At the HSE06 hybrid DFT level, a Rh(Hf) center in monoclinic HfO2 (spin state with total moment 1 μB for defect charge -2 and 0 μB for defect charge -3, metastable form of the defect at charge -2) shows a total mass-weighted distortion ΔQ (-2/-3) of 2.77 amu^½ Å and a largest atomic displacement between the -2 and -3 charge states of 0.21 angstrom.